bilayer of WSiGeN4 (N-Si-N-W-N-Ge-N from the bottom) on MoSi2N4 in AbBcBbA CaAbAaC stacking, sites labeled bottom to top, uppercase for anions and lowercase for cations, strained to the same lattice parameter by HSE06-D3(BJ) on r²SCAN+rVV10 geometries (remark: not checked against measurements; sensitive to the layer spacing, which this method didn't relax) → ΔE relative to AbBcBbA BcCaCcB stacking 0.08 meV per unit cell